Computed values

r2SCAN+rVV10 predicts that Hf(NO3)4 adsorbed on non-crystalline TiO<sub>2</sub> with 4.1 surface OH groups per square nanometer (supercell area of 1.46 nm²) (remark: one patch of a glass that a learned potential made) has a d<sub>min</sub>(Hf_molecule–O_surface) of 2.10 Å, a d<sub>min</sub>(O_molecule–Ti_surface) of 2.30 Å, an adsorption-induced elongation of the molecule's longest-stretched Hf-O bond of 10 % and an adsorbate net charge from Bader analysis of -0.09 e. r2SCAN+rVV10 gives HfCl4 adsorbed on a full inhibitor layer of benzotriazole (bound by benzotriazole + OH* → C6H4N3* + H2O; 2.1 per nm²) on non-crystalline SiO<sub>2</sub> with 4.1 surface OH groups per square nanometer (supercell area of 1.45 nm²) (remark: one patch of a glass that a learned potential made; the slab has a lower form) a d<sub>min</sub>(Hf_molecule–O_surface) of 2.29 Å, a Δz of the precursor's Hf from the undisturbed layer's top heavy atom, positive above it of -0.9 Å and an adsorbate net charge from Bader analysis of -0.05 e. r2SCAN+rVV10 gives HfCl4 adsorbed on a full inhibitor layer of (dimethylamino)trimethylsilane (bound by SiMe3(NMe2) + H* → SiC3H9* + C2H7N; 2.7 per nm²) on amorphous MoO<sub>3</sub> with an OH density of 4.1 nm⁻², as a model of native Mo oxide (supercell area of 1.46 nm²) (remark: one patch of a glass that a learned potential made) a d<sub>min</sub>(Hf_molecule–O_surface) of 2.11 Å, a Δz of the precursor's Hf from the undisturbed layer's top heavy atom, positive above it of 0.3 Å and an adsorbate net charge from Bader analysis of -0.07 e. r2SCAN+rVV10 predicts that tetrakis(dimethylamido)hafnium adsorbed on a full inhibitor layer of (dimethylamino)trimethylsilane (bound by SiMe3(NMe2) + H* → SiC3H9* + C2H7N; 3.0 per nm²), less one molecule per cell, on hydroxylated m-ZrO<sub>2</sub>(-111) with 4.5 bridging OH/nm² (supercell area of 1.33 nm²) has a d<sub>min</sub>(Hf_molecule–O_surface) of 2.37 Å, a Δz of the precursor's Hf from the undisturbed layer's top heavy atom, positive above it of -0.1 Å and an adsorbate net charge from Bader analysis of 0.02 e.